- CN$_{4}$Ti$_{5}$ (space group C2/m), under biaxial strain of -2% in the (001) plane: DFT (PBEsol) lattice constant a 9.711 Å, lattice constant b 2.926 Å, lattice constant c 7.362 Å, density 5.583 g/cm³, mean distance to the nearest neighbour 2.075 Å, shortest distance from Ti to its first shell of neighbours 2.073 Å